Calculated properties

formula & space group & case & method & result \\
\hline
Nb3SiB5 & P-62m & - & r²SCAN & hyperbolic bandwidth 0.00 eV; C* (CIE L*C*h) 6; lightness index L* 88; redness (a*) -1; b* component in CIE L*a*b* color space 6; lowest plasma energy ħω_p over all polarisations 5.73 eV \\
Ti₂Mo₃S₁₀ & Cm, no. 8 & wavelength: 633, thickness: 10 & r²SCAN & red-green coordinate a* minus yellow-blue coordinate b* -2 \\
Cs₂AgAlAs₂ & Ibam, no. 72 & - & r2SCAN+rVV10 & magnetization M 0.00 μ_B/atom \\
Zn₃PoBr₄ & P1, no. 1 & - & r2SCAN+rVV10 & atomic volume 29.8 A^3/atom \\